Computed values

Task: estimate the r2SCAN meta-GGA result for orthorhombic AuSnIrSe3 (space group Cmcm, no. 63).
Answer: occupied Ir 5d band center relative to the Fermi level -2.90 eV, number of electrons in occupied 4p states per Se atom 4.4 and occupied Se 4p band center relative to the Fermi level -3.75 eV

Task: estimate the r2SCAN shifted to the HSE06 gap result for HfTiSi2O8 (space group I-4m2).
Answer: index of refraction at 589 nm for light polarized perpendicular to the c-axis 2.04 and real part of the refractive index for E ∥ c at 589 nm 2.10

Task: estimate the r2SCAN meta-GGA result for monoclinic Ba2Ru2As2N (space group C2/m, no. 12).
Answer: EFG Vzz (N) -1.82 ×10²¹ V/m², N-site field-gradient asymmetry parameter 0.88, magnitude of e²qQ/h at the N site 0.900 MHz and highest N NQR frequency 0.874 MHz

Q: What does r2SCAN+rVV10 give for orthorhombic InCr2V2Te8 (space group Imm2, no. 44)?
A: The volume per atom is 27.8 A^3/atom.

Q: What does r2SCAN+rVV10 give for triclinic C3H4KN3OS3 (space group P-1, no. 2)?
A: The shortest O–H distance is 0.97 angstrom, the shortest N–H distance is 1.03 angstrom, the shortest C–N distance is 1.34 angstrom, the shortest C–S distance is 1.66 angstrom and the shortest K–O distance is 2.67 angstrom.

Q: What does r2SCAN meta-GGA give for monoclinic Ca8Pd2Ag (space group Cm, no. 8) (remark: elastically unstable)?
A: The D_calc is 3.05 g/cm3.

Q: What does r2SCAN meta-GGA give for monoclinic VMoPt6 (space group C2/m, no. 12)?
A: The E_f is -0.41 eV/atom.

Task: estimate the r2SCAN meta-GGA result for monoclinic Sr2ScZrO6 (space group C2/m, no. 12).
Answer: EFG Vzz (Sr) -3.83 ×10²¹ V/m², Sr-site field-gradient asymmetry parameter 0.35, magnitude of e²qQ/h at the Sr site 28.2 MHz, highest Sr NQR frequency 4.66 MHz, EFG Vzz (Sc) -0.75 ×10²¹ V/m² and Sc-site field-gradient asymmetry parameter 0.12